First-principles data

* LaAuAsF [P4/nmm, no. 129]: r²SCAN formation enthalpy -2.08 eV atom⁻¹
* BeInPO₄ [Pna2₁, no. 33]: r²SCAN formation enthalpy -2.34 eV atom⁻¹
* Ti4Ir3 [P-1]: r²SCAN formation enthalpy -0.86 eV atom⁻¹
* Ba₂CuAl₄Si₃ [P4̄m2, no. 115]: r²SCAN formation enthalpy -0.27 eV atom⁻¹
* Ba₄Se₃Br [I4/mmm, no. 139]: r2SCAN+rVV10 formation enthalpy -2.29 eV atom⁻¹
* K2TiGeS5 [Cmc21]: r2SCAN+rVV10 formation enthalpy -1.21 eV atom⁻¹
* Au2SiSb [R-3m]: r²SCAN formation enthalpy 0.09 eV atom⁻¹
* BiCu3O2(SeO3)2Br [Pmmn]: r2SCAN+U+rVV10 formation enthalpy -0.98 eV atom⁻¹
* Au₂ZrGa [Fm3̄m, no. 225]: r²SCAN formation enthalpy -0.46 eV atom⁻¹
* C₂₄H₁₆Cl₄I₂N₄O₄Ru₂ [P1̄, no. 2]: r2SCAN+rVV10 formation enthalpy -0.25 eV atom⁻¹
* LaAgSi₂ [Cmcm, no. 63]: r²SCAN formation enthalpy -0.58 eV atom⁻¹
* Cs2PaBr5F [I4mm]: r2SCAN+rVV10 formation enthalpy -2.24 eV atom⁻¹
* YGa2Bi [P4/mmm]: r²SCAN formation enthalpy -0.42 eV atom⁻¹
* Bi₂Sb₂Po₃Se₃ [R3m, no. 160]: r2SCAN+rVV10 formation enthalpy -0.24 eV atom⁻¹
* C4H4O4 [Pc]: r2SCAN+rVV10 formation enthalpy -0.70 eV atom⁻¹
* Ti₆Mn₅Au [Immm, no. 71]: r²SCAN formation enthalpy -0.18 eV atom⁻¹
* In₄Sn₃ [R3̄m, no. 166]: r²SCAN formation enthalpy 0.07 eV atom⁻¹
* LaMg₆Zn₂ [P4/mmm, no. 123]: r²SCAN formation enthalpy -0.16 eV atom⁻¹
* Zr₃Ru₃Ge₂Si [P6̄2m, no. 189]: r²SCAN formation enthalpy -0.93 eV atom⁻¹
* TlMnTiCl₆ [Cc, no. 9]: r2SCAN+U+rVV10 formation enthalpy -1.64 eV atom⁻¹
* Mn₃Fe₃Ge₂ [P6̄m2, no. 187]: r²SCAN formation enthalpy -0.04 eV atom⁻¹
* LuTi₂Ga₄ [I4/mmm, no. 139]: r²SCAN formation enthalpy -0.58 eV atom⁻¹
* Y₆Al₂Bi [Immm, no. 71]: r²SCAN formation enthalpy -0.43 eV atom⁻¹
* C20H40CuN6O6 [P-1]: r2SCAN+rVV10 formation enthalpy -0.22 eV atom⁻¹